DFT results

amorphous InGaZnO_x (In/Ga/Zn molar ratio 2/2/1), O atom (bonded to 2 Ga and 1 Zn; 2.65 Å from the defect) at interstitial H (charge -1; as a hydroxyl; nearest metals Ga at 2.6 Å, In at 2.6 Å, Ga at 2.6 Å, In at 2.7 Å and Ga at 3.1 Å) by LAK on r2SCAN geometries (remark: such values missed their lab check; a learned potential made the glass; it may ionize in a larger cell; metals trap two of the electrons, and in HSE06 such forms are almost never as stable as charge +1) -> quadrupole coupling C_Q of ¹⁷O 4.85 MHz
low-density amorphous InGaZnO$_{4}$ (4.75 g/cm³), O atom (bonded to 2 In and 1 Ga; 3.92 Å from the defect) at an O vacancy (charge +2; the missing O was bonded to 1 In, 1 Ga and 1 Zn; nearest metals Ga at 2.1 Å, In at 2.5 Å, Zn at 2.5 Å, In at 3.3 Å and Ga at 3.4 Å) by r2SCAN (remark: such values missed their lab check; a learned potential made the glass) -> quadrupole coupling C_Q of ¹⁷O 4.48 MHz, field-gradient asymmetry η 0.59
amorphous In-Ga-Zn oxide (In:Ga:Zn = 1:2:1), O atom (bonded to 2 Ga; to 3 Ga without the defect; 3.10 Å from the defect) at an O vacancy (charge +2; the missing O was bonded to 2 Ga and 1 Zn; nearest metals Zn at 2.1 Å, Ga at 2.7 Å, Ga at 2.9 Å, Ga at 3.3 Å and Ga at 3.3 Å) by r2SCAN (remark: such values missed their lab check; a learned potential made the glass; includes a lasting rearrangement of the glass) -> quadrupole coupling C_Q of ¹⁷O -4.48 MHz, field-gradient asymmetry η 0.81
amorphous In-Ga-Zn oxide (In:Ga:Zn = 2:1:1), O atom (bonded to 2 In and 2 Zn; 2.88 Å from the defect) at an O vacancy (charge +2; the missing O was bonded to 2 In and 1 Zn; nearest metals In at 2.2 Å, Zn at 2.4 Å, In at 2.4 Å, In at 3.1 Å and Zn at 3.2 Å) by r2SCAN (remark: such values missed their lab check; a learned potential made the glass) -> quadrupole coupling C_Q of ¹⁷O -2.59 MHz, field-gradient asymmetry η 0.38